DFT results

r2SCAN on an unrelaxed geometry taken from a crystal gives gaseous Fe2(StBu)2(NO)4 (from the crystal with space group C2/m, 1 formula unit per primitive cell) an energy of the S = 0 state relative to the broken-symmetry S = 0 state of 15 kJ/mol, an energy of the S = 1 state relative to the broken-symmetry S = 0 state of 74 kJ/mol, an energy of the S = 2 state relative to the broken-symmetry S = 0 state of 237 kJ/mol, an energy of the S = 3 state relative to the broken-symmetry S = 0 state of 400 kJ/mol, an energy of the S = 4 state relative to the broken-symmetry S = 0 state of 563 kJ/mol and an energy of the S = 5 state relative to the broken-symmetry S = 0 state of 731 kJ/mol.